Calculated properties

When the reaction SiOH* → OH* + Si* on Ru(0001) is calculated with harmonic transition-state theory on r2SCAN+rVV10//rev-vdW-DF2 (remark: the same calculation in rev-vdW-DF2 missed its lab check on barriers), the log10 of the forward rate constant in s⁻¹ (200 °C) is -4.0, the log10 of the forward rate constant in s⁻¹ (300 °C) is -1.3, the log10 of the forward rate constant in s⁻¹ (400 °C) is 0.6 and the log10 of the backward rate constant in s⁻¹ (300 °C, per site at unit coverages) is 6.7.
We ran harmonic transition-state theory on RPBE//rev-vdW-DF2 on the reaction MoHCp2* → MoCp2* + H* on Mo(321) and found that its log10 of the forward rate constant in s⁻¹ (200 °C) is 12.6, its log10 of the forward rate constant in s⁻¹ (300 °C) is 12.6, its log10 of the forward rate constant in s⁻¹ (400 °C) is 12.7 and its log10 of the backward rate constant in s⁻¹ (300 °C, per site at unit coverages) is 10.2.
We ran harmonic transition-state theory on optB88-vdW//rev-vdW-DF2 on the elementary step SiF4* → SiF3* + F* on Si-covered Ir(211) with 16.4 preadsorbed Si atoms per nm² (cell cross-section 1.09 nm^2) (remark: the same calculation in rev-vdW-DF2 missed its lab check on clean surfaces' barriers; the surface itself rearranges; the layer rearranges into a lower form than its reference; the layer is metastable) and found that its log10 of the forward rate constant in s⁻¹ (200 °C) is 1.3, its log10 of the forward rate constant in s⁻¹ (300 °C) is 3.1, its log10 of the forward rate constant in s⁻¹ (400 °C) is 4.3 and its log10 of the backward rate constant in s⁻¹ (300 °C, per site at unit coverages) is -2.9.
When the reaction Mo(N(CH3)2)4* → Mo(N(CH3)2)3* + N(CH3)2* on Si-terminated hexagonal MoSi2(10-11) is calculated with harmonic transition-state theory on optB88-vdW//rev-vdW-DF2 (remark: the same calculation in rev-vdW-DF2 missed its lab check on barriers; the saddle has no imaginary mode on a rigid slab; further bonds break past the saddle), the log10 of the forward rate constant in s⁻¹ (200 °C) is 11.9, the log10 of the forward rate constant in s⁻¹ (300 °C) is 12.1, the log10 of the forward rate constant in s⁻¹ (400 °C) is 12.2, the log10 of the backward rate constant in s⁻¹ (300 °C, per site at unit coverages) is -1.4 and the log10 of the reaction probability per collision from the gas (300 °C) is 0.0.
We ran harmonic transition-state theory on optB88-vdW//rev-vdW-DF2 on the reaction Ti(N(CH3)2)4* → Ti(CH3NCH2)(N(CH3)2)3* + H* on Si-terminated C49-TiSi2(021) (axes a < c < b) (remark: the same calculation in rev-vdW-DF2 missed its lab check on barriers) and found that its log10 of the forward rate constant in s⁻¹ (200 °C) is 3.5, its log10 of the forward rate constant in s⁻¹ (300 °C) is 5.2, its log10 of the forward rate constant in s⁻¹ (400 °C) is 6.4, its log10 of the backward rate constant in s⁻¹ (300 °C, per site at unit coverages) is -1.1 and its log10 of the reaction probability per collision from the gas (300 °C) is -3.6.
When the decomposition of surface-bound CH3CCHC to surface-bound CH2CCHC and hydrogen adatom on Rh(111) is calculated with harmonic transition-state theory on optB88-vdW//rev-vdW-DF2 (remark: the same calculation in rev-vdW-DF2 missed its lab check on barriers), the log10 of the forward rate constant in s⁻¹ (200 °C) is 8.0, the log10 of the forward rate constant in s⁻¹ (300 °C) is 8.8, the log10 of the forward rate constant in s⁻¹ (400 °C) is 9.3 and the log10 of the backward rate constant in s⁻¹ (300 °C, per site at unit coverages) is 7.4.
We ran harmonic transition-state theory on r2SCAN+rVV10//rev-vdW-DF2 on cleavage of fluorine from surface-bound SiClF, with SiCl and F both staying adsorbed, on Mo3Si(110) terminated by silicon (remark: the same calculation in rev-vdW-DF2 missed its lab check on barriers) and found that its log10 of the forward rate constant in s⁻¹ (200 °C) is 5.2, its log10 of the forward rate constant in s⁻¹ (300 °C) is 6.5, its log10 of the forward rate constant in s⁻¹ (400 °C) is 7.5 and its log10 of the backward rate constant in s⁻¹ (300 °C, per site at unit coverages) is 7.1.